Simulation summary

Compound	System	Theory	Remark	Result
aqueous B–O bond breaking by the OH⁻ ion in borosilicate glass modeled as the cluster [B(OH)F2-OSiH3]⁻	3 extra explicit H2O, [etchant] = 1 M, dissociative mechanism	ωB97M-V/SMD//B3LYP-D4	this method missed its lab check; continuum solvation is poor at so high a charge	Gibbs energy of the reactant complex relative to the separated reactants (25 °C) 30.6 kJ/mol; Gibbs energy of the first transition state relative to the separated reactants (B-O breaks, 25 °C) 89.6 kJ/mol; Gibbs energy of the intermediate relative to the separated reactants (with the bond broken and nothing in its place, 25 °C) 71.8 kJ/mol; Gibbs energy of the second transition state relative to the separated reactants (B-O forms and H transfer, 25 °C) 92.0 kJ/mol; Gibbs energy of the product complex relative to the separated reactants (25 °C) 10.4 kJ/mol
aqueous cleavage of the Zn-O bond of Zn(OH)(H2O)2-OZn(OH)(H2O)2 (a cluster model of an oxide of In, Ga, Zn or Sn, such as IGZO or ITO) by acetic acid	explicit solvation by 3 further H2O, 1 mol dm⁻³ etchant, mechanism in which the metal first coordinates the new ligand	r²SCAN-D4/SMD//B3LYP-D4	this method missed its lab check; includes the metal's uptake of water; the metal may hold too few waters; forms with a further bridge, which can be much lower, were left out	Gibbs energy of the reactant complex relative to the separated reactants (25 °C) -35.5 kJ/mol; Gibbs energy of the first transition state relative to the separated reactants (Zn-O forms, 25 °C) -34.3 kJ/mol; Gibbs energy of the intermediate relative to the separated reactants (with the bond whole and a new group other than water on the metal, 25 °C) -49.9 kJ/mol; Gibbs energy of the second transition state relative to the separated reactants (Zn-O breaks, 25 °C) -21.4 kJ/mol; Gibbs energy of the product complex relative to the separated reactants (25 °C) -40.1 kJ/mol
rupture of the Hf–N linkage of Hf(OH)3-NHHf(OH)3, a molecular model of the oxidised hafnium nitride surface, by the F⁻ anion in aqueous medium	explicit solvation by 3 further H2O, 1 mol dm⁻³ etchant, mechanism in which the metal first coordinates the new ligand	ωB97M-V/C-PCM//B3LYP-D4	this method missed its lab check; includes the metal's uptake of water; the metal may hold too few waters; forms with a further bridge, which can be much lower, were left out	Gibbs energy of the reactant complex relative to the separated reactants (25 °C) -169.6 kJ/mol; Gibbs energy of the first transition state relative to the separated reactants (Hf-F forms and H transfer, 25 °C) -170.8 kJ/mol; Gibbs energy of the intermediate relative to the separated reactants (with the bond whole and a new group other than water on the metal, 25 °C) -254.3 kJ/mol; Gibbs energy of the second transition state relative to the separated reactants (Hf-N breaks, 25 °C) -156.6 kJ/mol; Gibbs energy of the product complex relative to the separated reactants (25 °C) -267.9 kJ/mol
aqueous cleavage of the Si-F bond of Si(OSiH3)3-F (a cluster model of fluorinated SiO2) by OH⁻	with 3 extra explicit water molecules and 1 M etchant, via an associative route	PBE0-D3(BJ)/SMD//B3LYP-D4	this method missed its lab check	Gibbs energy of the reactant complex relative to the separated reactants (25 °C) 39.1 kJ/mol; Gibbs energy of the intermediate relative to the separated reactants (adduct, 25 °C) -16.9 kJ/mol; Gibbs energy of the second transition state relative to the separated reactants (Si-F breaks, 25 °C) -6.3 kJ/mol; Gibbs energy of the product complex relative to the separated reactants (25 °C) -30.1 kJ/mol
aqueous oxidation of the Si-H bond of Si(OSiH3)3-H (a cluster model of silicon's native oxide) by ClO⁻	stepwise oxidation mechanism, 3 additional explicit waters, etchant concentration 1 mol/L	ωB97M-V/SMD//B3LYP-D4	this method missed its lab check	Gibbs energy of the reactant complex relative to the separated reactants (25 °C) 39.8 kJ/mol; Gibbs energy of the first transition state relative to the separated reactants (Si-O forms, 25 °C) 42.0 kJ/mol; Gibbs energy of the intermediate relative to the separated reactants (adduct, 25 °C) 30.4 kJ/mol; Gibbs energy of the second transition state relative to the separated reactants (H-O forms, Si-H breaks and O-Cl breaks, 25 °C) 70.8 kJ/mol; Gibbs energy of the product complex relative to the separated reactants (25 °C) -403.8 kJ/mol
Si–Si bond rupture on H₂O attack in aqueous medium (silicon represented by the cluster SiH(SiH3)(OH)–SiH3)	associative route in pure H₂O, 3 explicit waters in addition to the reactants	ωB97M-V/SMD//B3LYP-D4	this method missed its lab check	Gibbs energy of the reactant complex relative to the separated reactants (25 °C) 13.5 kJ/mol; Gibbs energy of the first intermediate relative to the separated reactants (adduct, 25 °C) 95.2 kJ/mol; Gibbs energy of the second transition state relative to the separated reactants (Si-Si breaks, 25 °C) 100.0 kJ/mol; Gibbs energy of the second intermediate relative to the separated reactants (with the bond broken and a new group on the center, 25 °C) 83.2 kJ/mol; Gibbs energy of the third transition state relative to the separated reactants (H transfer, 25 °C) 90.1 kJ/mol; Gibbs energy of the product complex relative to the separated reactants (25 °C) -85.7 kJ/mol
H2SO4-assisted hydrolysis of the Si–O bond in the SiO2 cluster model Si(OSiH3)(OH)2-OSiH3 in aqueous solution	associative route in 1 M pre-associated etchant with 3 extra explicit solvent waters	PBE0-D3(BJ)/SMD//B3LYP-D4	this method missed its lab check	Gibbs energy of the reactant complex relative to the separated reactants (25 °C) 14.8 kJ/mol; Gibbs energy of the first transition state relative to the separated reactants (Si-O forms, 25 °C) 72.6 kJ/mol; Gibbs energy of the first intermediate relative to the separated reactants (adduct, 25 °C) 66.9 kJ/mol; Gibbs energy of the second transition state relative to the separated reactants (2 H transfers, 25 °C) 72.4 kJ/mol; Gibbs energy of the second intermediate relative to the separated reactants (adduct, 25 °C) 72.4 kJ/mol; Gibbs energy of the third transition state relative to the separated reactants (Si-O breaks and H transfer, 25 °C) 73.8 kJ/mol
acid hydrolysis of the Ga–As bond in the GaAs cluster model Ga(OH)2(H2O)-AsH2 by aqueous H3O⁺	hydrolytic pathway, 1 M etchant, 2 added explicit waters	ωB97M-V/C-PCM//B3LYP-D4	this method missed its lab check; includes the metal's uptake of water; the metal may hold too few waters	Gibbs energy of the reactant complex relative to the separated reactants (25 °C) -34.2 kJ/mol; Gibbs energy of the first transition state relative to the separated reactants (3 H transfers, 25 °C) 52.9 kJ/mol; Gibbs energy of the intermediate relative to the separated reactants (with the bond whole and no new group other than water on the metal, 25 °C) 23.6 kJ/mol; Gibbs energy of the product complex relative to the separated reactants (25 °C) 7.1 kJ/mol
aqueous cleavage of the Si-H bond of Si(NH2)3-H (a cluster model of hydrogen-rich nitride or polysilazane) by water	associative route in pure H₂O, 3 explicit waters in addition to the reactants	LC-ωPBE-D3(BJ)/SMD//B3LYP-D4	this method missed its lab check	Gibbs energy of the reactant complex relative to the separated reactants (25 °C) 11.8 kJ/mol; Gibbs energy of the first transition state relative to the separated reactants (Si-O forms and H transfer, 25 °C) 68.2 kJ/mol; Gibbs energy of the first intermediate relative to the separated reactants (adduct, 25 °C) -14.3 kJ/mol; Gibbs energy of the second transition state relative to the separated reactants (Si-O forms and 2 H transfers, 25 °C) 55.3 kJ/mol; Gibbs energy of the second intermediate relative to the separated reactants (adduct, 25 °C) -23.2 kJ/mol; Gibbs energy of the third transition state relative to the separated reactants (Si-H breaks, 25 °C) 49.0 kJ/mol
aqueous cleavage of the Si-H bond of Si(SiH3)(CH3)(OH)-H (a cluster model of silicon with carbon) by water	associative route in pure H₂O, 3 explicit waters in addition to the reactants	PBE0-D3(BJ)/SMD//B3LYP-D4	this method missed its lab check	Gibbs energy of the reactant complex relative to the separated reactants (25 °C) 8.9 kJ/mol; Gibbs energy of the intermediate relative to the separated reactants (adduct, 25 °C) 106.7 kJ/mol; Gibbs energy of the second transition state relative to the separated reactants (Si-H breaks and 2 H transfers, 25 °C) 108.4 kJ/mol; Gibbs energy of the product complex relative to the separated reactants (25 °C) -65.2 kJ/mol
the aqueous oxidation of the Ge-Si bond of Ge(GeH3)2(OH)-SiH3 (a cluster model of SiGe) by peracetic acid	3 further explicit waters, etchant at 1 mol/L, multistep oxidation	PBE0-D3(BJ)/SMD//B3LYP-D4	this method missed its lab check	Gibbs energy of the reactant complex relative to the separated reactants (25 °C) 12.8 kJ/mol; Gibbs energy of the intermediate relative to the separated reactants (with the bond whole, 25 °C) 51.7 kJ/mol; Gibbs energy of the second transition state relative to the separated reactants (Ge-O forms, Ge-Si breaks and O-O breaks, 25 °C) 59.0 kJ/mol; Gibbs energy of the product complex relative to the separated reactants (25 °C) -413.2 kJ/mol
Ge–H oxidation reaction between the germanium model cluster Ge(GeH3)2F-H and H2O2 in water	stepwise oxidation mechanism, 3 additional explicit waters, etchant concentration 1 mol/L	PBE0-D3(BJ)/SMD//B3LYP-D4	this method missed its lab check	Gibbs energy of the reactant complex relative to the separated reactants (25 °C) 24.9 kJ/mol; Gibbs energy of the intermediate relative to the separated reactants (adduct, 25 °C) 67.3 kJ/mol; Gibbs energy of the second transition state relative to the separated reactants (H-O forms, Ge-H breaks and O-O breaks, 25 °C) 132.5 kJ/mol; Gibbs energy of the product complex relative to the separated reactants (25 °C) -359.4 kJ/mol